DFT results

CH4N2Se in P4/nmm, at 0.5 GPa by evGW0@r²SCAN → calculated smallest direct gap 6.766 eV
antiperovskite Ti3InN, -1.6% axial strain in the [001] direction by HSE06 → energy relative to the unstrained cell -5.503 meV/atom, uniaxial stress, positive in tension 3.782 GPa